First-principles data

When monoclinic As1 Fe1 Mn4 Sb4 (space group C2/c, no. 15) is calculated with DFT (r2SCAN), the largest atomic moment is 3.76 μB, the magnetisation is 0.99 T, the size of the spin polarisation at Fermi level is 12 % and the lead of parallel spins over the best other order is 52 meV per magnetic atom.

We ran DFT (r2SCAN) on tetragonal Co1 Ni5 Pt2 (space group P4/mmm, no. 123) and found that its largest atomic moment is 2.11 μB, its magnetisation is 0.82 T, its size of the spin polarisation at Fermi level is 69 % and its lead of parallel spins over the best other order is 37 meV per magnetic atom.

When orthorhombic Ca2 Mn1 O3 (space group Immm, no. 71) is calculated with r²SCAN+U, the largest atomic moment is 4.31 μB, the magnetisation is 0.00 T and the lead of parallel spins over the best other order is -14 meV per magnetic atom.

We ran DFT (r2SCAN) on rhombohedral Co3 Mn3 Zn1 (space group R-3, no. 148) and found that its largest atomic moment is 3.18 μB, its magnetisation is 1.86 T, its size of the spin polarisation at Fermi level is 10 % and its lead of parallel spins over the best other order is 137 meV per magnetic atom.

When monoclinic Co2 Fe3 O6 (space group C2/m, no. 12) is calculated with DFT (r2SCAN), the largest atomic moment is 3.71 μB, the magnetisation is 0.00 T and the lead of parallel spins over the best other order is -77 meV per magnetic atom.

When tetragonal Cu1 K1 Mn1 Se2 (space group I-4m2, no. 119) is calculated with DFT (r2SCAN), the largest atomic moment is 4.09 μB, the magnetisation is 0.00 T and the lead of parallel spins over the best other order is -129 meV per magnetic atom.

When V3Sn (space group Pm-3n) is calculated with DFT (r2SCAN), the largest atomic moment is 1.51 μB, the magnetisation is 0.00 T, the size of the spin polarisation at Fermi level is 0.0 % and the lead of parallel spins over the best other order is -55 meV per magnetic atom.

We ran DFT-PBE on hexagonal Cr1 Ge1 Hf1 (space group P-62m, no. 189) and found that its largest atomic moment is 1.75 μB, its magnetisation is 0.39 T, its size of the spin polarisation at Fermi level is 23 % and its lead of parallel spins over the best other order is 57 meV per magnetic atom.